Calculated properties

formula, space group, case, functional, remark, result
amorphous InGaZnO4 with 6.9 OH per 100 Å² of surface, -, "reaction aniline → NHPh* + H* (by N-H scission), 1.16 nm² periodic slab model", optB88-vdW//r2SCAN+rVV10, r2SCAN+rVV10 missed its lab check on barriers; one patch of a glass that a learned potential made; the slab has a lower form, reaction barrier from the adsorbed state 0.43 eV; TS energy relative to separated reactants -0.74 eV
the reaction BH3* + Cl* → BH2* + HCl* on Ir(111), -, -, harmonic transition-state theory on r2SCAN+rVV10//rev-vdW-DF2, "the same calculation in rev-vdW-DF2 missed its lab check on barriers; only an estimate, as no saddle converged", "log₁₀(k_1/s⁻¹), forward step, per site with θ = 1 for each adsorbed reactant, T = 200 °C 0.1; log₁₀(k_1/s⁻¹), forward step, per site with θ = 1 for each adsorbed reactant, T = 300 °C 2.5; log₁₀(k_1/s⁻¹), forward step, per site with θ = 1 for each adsorbed reactant, T = 400 °C 4.2; log10 of the reverse rate constant in s⁻¹ at 300 °C, per site at unit coverages 12.0"
MgAl2Si2 (magnesium aluminum silicide), No. 164, r²SCAN geometry, HSE06 + Boltzmann transport with a constant relaxation time, the same calculation in r2SCAN missed its lab check on Hall coefficients for a constant mean free path, "295 K ordinary Hall coeff. (low field, B along a, − for electrons, + for holes) -34.2 ×10⁻¹⁰ m³/C; initial slope dρ_H/dB of the ordinary Hall resistivity at 295 K for B ∥ c (negative if electron-like) -64.4 ×10⁻¹⁰ m³/C; ordinary ⟨R_H⟩ (295 K, B → 0, orientation average) -44.2 ×10⁻¹⁰ m³/C"
"fully NH-covered TiN(111), with NH on the N sites that continue the bulk lattice", -, "Cl atom (in Cl3Ti; bonded to Ti; accepting an H bond from N; Cl-Ti 2.43 Å) of the adsorbed product of the step N-H* + TiCl4 → N-TiCl3* + HCl, adsorption density 1.08 nm⁻²", RPBE ΔSCF on r2SCAN+rVV10 geometries, not checked against measurements; an idealized termination; the product may have lower forms, "BE(Cl 2p3/2) + Φ(adsorbate-free surface) − BE(Cl 2p3/2, Cl bonded to Ti in TiCl4 gas) -6.02 eV"
"(Y, Sb) co-doped rutile TiO2 with 1 Y and 1 Sb on Ti sites in 8 formula units", -, "stress-free C2/m cell, most stable ordering found, in the frame of the ideal rutile cell with a ≤ b", GGA-PBEsol, not checked against measurements; functionals disagree on whether it's polar; undoped rutile TiO2 comes out much too soft; includes local shifts around the defects, ionic polarisation using formal charges 0.0 μC cm⁻²
monoclinic hafnium oxide, No. 14, "molybdenum at an interstitial site, charge +2, spin 1, about Ci symmetry, nucleus: Mo with 6 O at 2.05 to 2.37 Å and 2 Hf at 2.56 Å, part of the defect and with the most spin", PBEsol on HSE06 geometries, the ground state is unsure, Voronoi spin population of the atom 1.426 electrons
cobalt aluminide, No. 221, "C bound to the Co vacancy, C with 1 Co and 4 Al neighbors, incl. Co vacancy formation, μ_C from CH4 with H2 as product, μ_Co from pure Co", PBEsol on rescaled r2SCAN geometries, "not checked against measurements; run without spin, though r2SCAN would give the crystal moments", dissolution energy neglecting zero-point vibrations 5.54 eV; solution energy E_sol with r²SCAN ZPE 4.98 eV
amorphous Ta2O5 with 4.7 OH per 100 Å² of surface, -, "reaction Mo(cht)(CO)3 → Mo(cht)(CO)2* + CO (Mo(cht)(CO)3 = tricarbonyl(cycloheptatriene)molybdenum), 10 Pa gas pressure, 1.27 nm² cell", transition-state theory on HSE06-D3(BJ)//r2SCAN+rVV10, r2SCAN+rVV10 missed its lab check on sticking probabilities; one patch of a glass that a learned potential made; other bonds change too; the slab has a lower form, "base-10 logarithm of the per-site net rate in s⁻¹ at 150 °C, assuming no competing reactions -9.2; base-10 logarithm of the per-site net rate in s⁻¹ at 250 °C, assuming no competing reactions -5.5; base-10 logarithm of the per-site net rate in s⁻¹ at 350 °C, assuming no competing reactions -4.8; base-10 logarithm of the per-site net rate in s⁻¹ at 450 °C, assuming no competing reactions -4.5"
C dangling bond back-bonded to three Si atoms near the interface of SiO2 on the polar faces of 4H-SiC (model 2), -, "distance from interface 2 0.9 Å, within 4H-SiC, (000-1) C-face in contact with SiO2", HSE, one site in one model; one charge is only metastable; this method failed its lab check, "vertical (+1 → 0) level relative to the valence band maximum of 4H-SiC 0.17 eV; Franck-Condon relaxation energy in charge state 0 after the vertical transition from +1 0.42 eV; offset ΔQ of the potential energy minima in the configuration coordinate diagram, +1/0 1.0 amu^½ Å"
dissociation step Al(CH3)(a) → Al(a) + CH3(a) on ruthenium (0001), -, -, r2SCAN+rVV10//rev-vdW-DF2, this method puts whole depositions too far uphill, "reaction energy E_rxn, non-interacting separate adsorbates 0.16 eV"
ligand-exchange intermediate for BCl3(g) + AlH(CH3)2(g) → BHCl2(g) + Al(CH3)2Cl(g), -, "singlet spin state, old bonds retained alongside the new", ωB97X-D3(BJ), -, entropy relative to the separated reactants at 298 K and 1 bar -164.6 J/(mol K); boron–aluminum interatomic distance for the additional bond joining the reactants 2.50 Å; MBO(B–Al) for the additional bond between reactants 1 and 2 0.14; Hirshfeld partial charge summed over the first reactant's atoms -0.17 e
CH2CHCHO* + O* → CH2CHCO* + OH* on Rh(111), -, -, r2SCAN+rVV10//rev-vdW-DF2, not checked against measurements; the slab's lower magnetic state isn't used, "reaction energy E_rxn, non-interacting separate adsorbates 0.01 eV"